When one Ne atom on free-standing monolayer 1H-MoS2 with a vacancy of one Mo and three of its S neighbours (cut from the upper face) (at the transition state for passing through) is calculated with r2SCAN+rVV10 (remark: the defect has reconstructed, with an atom moved to another site), the hole widening, mean in-plane move of the nearest S atoms away from the penetrating species is 0.44 Å, the largest shift in position of a sheet atom is 1.14 Å, the energy cost of deforming the sheet is 1.66 eV, the net spin moment is 0.00 Bohr magnetons, the largest antiparallel local magnetic moment (magnitude, within the PAW sphere) is 0.58 Bohr magnetons and the max. local moment magnitude (PAW sphere) is 0.58 Bohr magnetons.